{"formula": "thermal ALD cycle NiCl2 / purge / CH3CH(CH3)OH / purge for Ni on Ni(111)", "case": "doses: 10 Pa for 2 s then 100 Pa for 10 s, with 5 s purges", "xc": "a mean-field microkinetic model on RPBE//rev-vdW-DF2 (worse than guessing on published processes)", "remark": "this model missed its lab check; growth may be false or begin too cold, as the functionals may put it too far downhill; no growth of Ni", "net Ni growth per cycle (100 °C) [atoms/nm²]": 0.00, "net Ni growth per cycle (200 °C) [atoms/nm²]": 0.00, "net Ni growth per cycle (300 °C) [atoms/nm²]": 0.00, "net Ni growth per cycle (400 °C) [atoms/nm²]": 0.00}
{"formula": "thermal ALD of NiSi on Ni/Si-terminated NiSi(010) (axes b < a < c) from Ni(iPr-amd)2, then SiH3CH3", "case": "doses: 10 Pa for 2 s then 100 Pa for 10 s, with 5 s purges, iPr-amd: N,N'-diisopropylacetamidinate", "xc": "a mean-field microkinetic model on optB88-vdW//rev-vdW-DF2 (worse than guessing on published processes)", "remark": "this model missed its lab check; growth from the precursor alone may be false; the precursor already loosens a ligand as it lands; the model has no sink for the precursor's carbon, so any that stays limits growth; saturation is unsure, as dense layers rebuild the surface; no growth of NiSi, with solid C favoured; that may be false, as this functional puts deposition too far uphill", "net Ni growth per cycle (100 °C) [atoms/nm²]": 0.00, "net Si growth per cycle (100 °C) [atoms/nm²]": 0.00, "net Ni growth per cycle (200 °C) [atoms/nm²]": 0.00, "net Si growth per cycle (200 °C) [atoms/nm²]": 0.00}